Rb3BrI2 (space group P-3m1); DFT (PBEsol) (remark: without LO-TO splitting); maximum zone-center phonon frequency (no LO-TO splitting): 98 cm^-1